First-principles data

crystal & space group & system & theory & ionization energy [eV] \\
\hline
(11-20) HgCdSSe surface & R3m & 8.5 Å slab & revPBE+D3(BJ) & 5.60 \\